the gas-phase ion-pair formation e⁻ + MoCl3(OEt) → MoCl3⁻ + OEt⁺ (rearranged) + e⁻
functional: PBE0-D3(BJ)//ωB97X-D3(BJ)
remark: not checked against measurements
0 K thermochemical limit for the reaction: 7.20 eV

gas-phase reaction e + CoF(CO)3 → CO⁺ + CoF(CO)2 + 2e
functional: PBE0-D3(BJ)//ωB97X-D3(BJ)
remark: not checked against measurements; a ground state's spin is unsure
0 K thermochemical limit for the reaction: 14.92 eV

gas-phase electron-impact dissociative ionization TeOCl + e⁻ → O⁺ + TeCl + 2e⁻
functional: ωB97M-V//ωB97X-D3(BJ)
remark: not checked against measurements
0 K thermochemical limit for the reaction: 17.25 eV

gas-phase dissociative electron attachment e⁻ + SnMeEt → SnEt⁻ + CH3
functional: r²SCAN-D4//ωB97X-D3(BJ)
remark: not checked against measurements
0 K thermochemical limit for the reaction: 1.07 eV

gas-phase dissociative electron attachment e⁻ + TiEtCl → TiEt + Cl⁻
functional: PBE0-D3(BJ)//ωB97X-D3(BJ)
remark: not checked against measurements
0 K thermochemical limit for the reaction: 1.44 eV

gas-phase dissociative electron attachment e⁻ + SnMe3(SiCl3) → SnMe3 + SiCl3⁻
functional: ωB97M-V//ωB97X-D3(BJ)
remark: not checked against measurements
0 K thermochemical limit for the reaction: 0.03 eV

HfH3⁻ + H dissociation channel of electron attachment to an isolated HfH4 molecule
functional: B2GP-PLYP-D3(BJ)//ωB97X-D3(BJ)
remark: not checked against measurements; a ground state's spin is unsure
0 K thermochemical limit for the reaction: 2.82 eV

production of PF3⁻ plus Ni(PF3)2 by dissociative attachment of a free electron to vapor-phase Ni(PF3)3
functional: PBE0-D3(BJ)//ωB97X-D3(BJ)
remark: not checked against measurements
0 K thermochemical limit for the reaction: 1.80 eV

the gas-phase dissociative ionization e⁻ + WF2Cl4 → WF2Cl3⁺ + Cl + 2 e⁻
functional: ωB97M-V//ωB97X-D3(BJ)
remark: not checked against measurements
0 K thermochemical limit for the reaction: 11.00 eV

gas-phase dissociative electron attachment e⁻ + GeH3(NEt2) → GeH2(NEt2) + H⁻
functional: PBE0-D3(BJ)//ωB97X-D3(BJ)
remark: not checked against measurements
0 K thermochemical limit for the reaction: 2.60 eV

gas-phase dissociative ionization e⁻ + In(MeCp)Me2 → InMe2⁺ + MeCp + 2 e⁻
functional: B2GP-PLYP-D3(BJ)//ωB97X-D3(BJ)
remark: not checked against measurements
0 K thermochemical limit for the reaction: 8.41 eV

gas-phase electron-impact dissociative ionization CuF(OH) + e⁻ → F⁺ + Cu(OH) + 2e⁻
functional: ωB97M-V//ωB97X-D3(BJ)
remark: not checked against measurements; the double hybrid and the other functionals disagree
0 K thermochemical limit for the reaction: 21.29 eV